## bare ruthenium(0001), bis(ethylcyclopentadienyl)ruthenium adsorbed on a full inhibitor layer of methanethiol (bound by MeSH → CH3S* + ½ H2; 6.3 per nm²), supercell area of 1.57 nm²
transition-state theory on r2SCAN+rVV10 results
remark: not checked against measurements; with estimated vibrations
Arrhenius parameter Ea of molecular desorption at 250 °C: 0.57 eV
log10 of the attempt frequency for molecular desorption in s⁻¹ at 250 °C: 18.2
log10(k_des/s⁻¹) for molecular desorption at 150 °C: 11.5
log10(k_des/s⁻¹) for molecular desorption at 250 °C: 12.8

## amorphous SiO2 with 4.1×10¹⁴ OH/cm², isopropoxodimethylaluminium adsorbed on a full inhibitor layer of bis(dimethylamino)dimethylsilane (bound by SiMe2(NMe2)2 + H* → SiC4H12N* + C2H7N; 2.1 per nm²), less one molecule per cell,, supercell area of 1.45 nm²
transition-state theory on r2SCAN+rVV10 results
remark: not checked against measurements; one patch of a glass that a learned potential made; the reference layer relaxed to a lower form; the slab has a lower form; with estimated vibrations
Arrhenius parameter Ea of molecular desorption at 250 °C: 1.56 eV
log10 of the attempt frequency for molecular desorption in s⁻¹ at 250 °C: 19.2
log10(k_des/s⁻¹) for molecular desorption at 150 °C: 0.6
log10(k_des/s⁻¹) for molecular desorption at 250 °C: 4.2
log10(k_des/s⁻¹) for molecular desorption at 350 °C: 6.6

## bare W(110), WCl5 adsorbed on a full inhibitor layer of aniline (bound by aniline → C6H6N* + ½ H2; 2.0 per nm²), less one molecule per cell,, 1.48 nm² cell
transition-state theory on r2SCAN+rVV10 results
remark: not checked against measurements; with estimated vibrations
Arrhenius parameter Ea of molecular desorption at 400 °C: 6.43 eV
log10 of the attempt frequency for molecular desorption in s⁻¹ at 400 °C: 17.6
log10(k_des/s⁻¹) for molecular desorption at 250 °C: -44.4
log10(k_des/s⁻¹) for molecular desorption at 400 °C: -30.6
log10(k_des/s⁻¹) for molecular desorption at 550 °C: -21.8

## a-Si3N4 with 4.3 NH2/nm² and 4.3 NH/nm², MoO2Cl2 adsorbed on a full inhibitor layer of HCOOH (bound by HCOOH + NH2* → CHO2* + NH3; 4.3 per nm²), supercell area of 1.16 nm²
transition-state theory on HSE06-D3(BJ)//r2SCAN+rVV10 results
remark: not checked against measurements; one patch of a glass that a learned potential made; the slab has a lower form; with estimated vibrations
Arrhenius parameter Ea of molecular desorption at 400 °C: 0.94 eV
log10(k_des/s⁻¹) for molecular desorption at 250 °C: 8.2
log10(k_des/s⁻¹) for molecular desorption at 400 °C: 10.2
log10(k_des/s⁻¹) for molecular desorption at 550 °C: 11.5

## amorphous Al2O3 with 7.2×10¹⁴ OH/cm², bis(ethylbenzene)molybdenum adsorbed on a full inhibitor layer of butylphosphonic acid (bound by BuPO3H2 + OH* → PC4H10O3* + H2O; 5.4 per nm²), less one molecule per cell,, supercell area of 1.11 nm²
transition-state theory on HSE06-D3(BJ)//r2SCAN+rVV10 results
remark: not checked against measurements; crowded by its periodic images; one patch of a glass that a learned potential made; the reference layer relaxed to a lower form; the slab has a lower form; with estimated vibrations
Arrhenius parameter Ea of molecular desorption at 250 °C: 0.81 eV
log10(k_des/s⁻¹) for molecular desorption at 150 °C: 8.8
log10(k_des/s⁻¹) for molecular desorption at 250 °C: 10.6
log10(k_des/s⁻¹) for molecular desorption at 350 °C: 11.9